SrBaRu2O6 [Fm-3m], -4.5% biaxial strain in the (001) plane, other dimensions held / GGA-PBE (remark: doubtful) / density of states within about 0.2 eV of the Fermi level 0.772 states/eV per atom / largest spin moment on one atom 0.273 μB
TiGeCSi [No. 156] / GGA-PBE / density of states within about 0.2 eV of the Fermi level 0.133 states/eV per atom
ZrTiSi4 [No. 22], shear strain of +1.12% between the [010] and [100] directions / r²SCAN / density of states within about 0.2 eV of the Fermi level 0.338 states/eV per atom
Ni2Ge [No. 194] / GGA-PBE / density of states within about 0.2 eV of the Fermi level 0.638 states/eV per atom
Pt3SSe5 [No. 156] / r²SCAN+rVV10 / density of states within about 0.2 eV of the Fermi level 0.156 states/eV per atom
RbTlTe2 [No. 194], same cell size and shape as RbBiTe2 / WC (remark: doubtful) / density of states within about 0.2 eV of the Fermi level 0.305 states/eV per atom
Au / revPBE / density of states within about 0.2 eV of the Fermi level 0.287 states/eV per atom / mean Fermi velocity 13.67 10⁵ m/s
B2 AuMg [Pm-3m], +3.6% uniaxial strain along [001] / revPBE+D3(BJ) / density of states within about 0.2 eV of the Fermi level 0.272 states/eV per atom / mean Fermi velocity 13.59 10⁵ m/s / uniaxial stress, positive in tension 1.484 GPa
InAlBi2 [No. 166], same cell size and shape as InAlSb2 / GGA-PBE / density of states within about 0.2 eV of the Fermi level 0.553 states/eV per atom / mean Fermi velocity 8.832 10⁵ m/s
MoC [No. 194], same cell size and shape as MoN / GGA-PBEsol / density of states within about 0.2 eV of the Fermi level 0.343 states/eV per atom / mean Fermi velocity 4.408 10⁵ m/s
Nb2TaRe [P2/m], on the lattice of Nb2VRe / r²SCAN / density of states within about 0.2 eV of the Fermi level 0.576 states/eV per atom / mean Fermi velocity 6.625 10⁵ m/s
B1 NbC / LDA / density of states within about 0.2 eV of the Fermi level 0.357 states/eV per atom / mean Fermi velocity 8.243 10⁵ m/s